Formula; Case; Method; Remark; Electron energy at the peak of the ionisation cross section [eV]
gaseous BMe(OEt); name: ethoxo(methyl)boron; binary-encounter-Bethe (BEB) theory on G0W0 levels//ωB97X-D3(BJ); not checked against measurements; 76
gaseous BMe2(tBu); name: (tert-butyl)dimethylborane; binary-encounter-Bethe (BEB) theory on G0W0 levels//ωB97X-D3(BJ); not checked against measurements; 72
gaseous SiH2FCl; name: chlorofluorosilane; binary-encounter-Bethe (BEB) theory on G0W0 levels//ωB97X-D3(BJ); not checked against measurements; 78
gaseous SeCl(OtBu); name: (tert-butoxo)chloroselenium; binary-encounter-Bethe (BEB) theory on Hartree-Fock orbitals with an ωB97M-V threshold; not checked against measurements; 75
gaseous Se(iPr); name: isopropylselenium; binary-encounter-Bethe (BEB) theory on G0W0 levels//ωB97X-D3(BJ); not checked against measurements; 66
gaseous Ga(SiH3)3; name: tris(silyl)gallium; binary-encounter-Bethe (BEB) theory on G0W0 levels//ωB97X-D3(BJ); not checked against measurements; 58
gaseous Zn(NH2); name: amidozinc; binary-encounter-Bethe (BEB) theory on G0W0 levels//ωB97X-D3(BJ); not checked against measurements; 82
gaseous MgBr(OH); name: bromo(hydroxo)magnesium; binary-encounter-Bethe (BEB) theory on G0W0 levels//ωB97X-D3(BJ); not checked against measurements; 64
gaseous GeH3Br; name: bromogermane; binary-encounter-Bethe (BEB) theory on G0W0 levels//ωB97X-D3(BJ); not checked against measurements; 59
gaseous Si(O)HBr; name: bromohydridooxosilicon; binary-encounter-Bethe (BEB) theory on G0W0 levels//ωB97X-D3(BJ); not checked against measurements; 71
gaseous FeOF; name: fluorooxoiron; binary-encounter-Bethe (BEB) theory on Hartree-Fock orbitals with an ωB97M-V threshold; "not checked against measurements; its ionization threshold is unsure; a ground state's spin is unsure"; 104
gaseous GeCl3(OtBu); name: (tert-butoxy)trichlorogermane; binary-encounter-Bethe (BEB) theory on G0W0 levels//ωB97X-D3(BJ); not checked against measurements; 73
gaseous AsO2Cl; name: chlorodioxoarsenic; binary-encounter-Bethe (BEB) theory on G0W0 levels//ωB97X-D3(BJ); not checked against measurements; 83
gaseous MgH(OEt); name: ethoxohydridomagnesium; binary-encounter-Bethe (BEB) theory on Hartree-Fock orbitals with an ωB97M-V threshold; not checked against measurements; 72
gaseous n-C4F9; name: nonafluorobutyl radical; binary-encounter-Bethe (BEB) theory on G0W0 levels//ωB97X-D3(BJ); not checked against measurements; 118
gaseous Al(iBu)Cl2; name: dichloro(isobutyl)aluminium; binary-encounter-Bethe (BEB) theory on G0W0 levels//ωB97X-D3(BJ); not checked against measurements; 70
gaseous CaMe; name: methylcalcium; binary-encounter-Bethe (BEB) theory on G0W0 levels//ωB97X-D3(BJ); not checked against measurements; 44
gaseous GaH(NMe3); name: hydrido(trimethylamine)gallium; binary-encounter-Bethe (BEB) theory on G0W0 levels//ωB97X-D3(BJ); not checked against measurements; 70
gaseous SiOBr2; name: dibromooxosilicon; binary-encounter-Bethe (BEB) theory on G0W0 levels//ωB97X-D3(BJ); not checked against measurements; 70
gaseous SnH2Cl2; name: dichlorodihydridotin; binary-encounter-Bethe (BEB) theory on G0W0 levels//ωB97X-D3(BJ); not checked against measurements; 64
gaseous AsH2(OMe); name: methoxyarsine; binary-encounter-Bethe (BEB) theory on G0W0 levels//ωB97X-D3(BJ); not checked against measurements; 72
gaseous PCl2(NiPr2); name: dichloro(diisopropylamino)phosphine; binary-encounter-Bethe (BEB) theory on Hartree-Fock orbitals with an ωB97M-V threshold; not checked against measurements; 74
gaseous In(OiPr)3; name: triisopropoxoindium; binary-encounter-Bethe (BEB) theory on G0W0 levels//ωB97X-D3(BJ); not checked against measurements; 78
gaseous Ge(OMe)4; name: tetramethoxygermane; binary-encounter-Bethe (BEB) theory on G0W0 levels//ωB97X-D3(BJ); not checked against measurements; 82
gaseous P(SiMe3)Cl2; name: dichloro(trimethylsilyl)phosphine; binary-encounter-Bethe (BEB) theory on G0W0 levels//ωB97X-D3(BJ); not checked against measurements; 66
gaseous In(allyl)Me2; name: (allyl)dimethylindium; binary-encounter-Bethe (BEB) theory on G0W0 levels//ωB97X-D3(BJ); not checked against measurements; 71
gaseous Ge2H4; name: digermene; binary-encounter-Bethe (BEB) theory on G0W0 levels//ωB97X-D3(BJ); not checked against measurements; 51
gaseous TeMe(OtBu); name: (tert-butoxo)(methyl)tellurium; binary-encounter-Bethe (BEB) theory on Hartree-Fock orbitals with an ωB97M-V threshold; not checked against measurements; 72
gaseous GeMe(OMe)3; name: trimethoxy(methyl)germane; binary-encounter-Bethe (BEB) theory on G0W0 levels//ωB97X-D3(BJ); not checked against measurements; 80
gaseous AlF3(NCMe); name: (acetonitrile)trifluoroaluminium; binary-encounter-Bethe (BEB) theory on G0W0 levels//ωB97X-D3(BJ); not checked against measurements; 98
gaseous SiH2(OEt); name: ethoxodihydridosilicon; binary-encounter-Bethe (BEB) theory on G0W0 levels//ωB97X-D3(BJ); not checked against measurements; 72
gaseous AsH2(NCO); name: (isocyanato)arsine; binary-encounter-Bethe (BEB) theory on G0W0 levels//ωB97X-D3(BJ); not checked against measurements; 77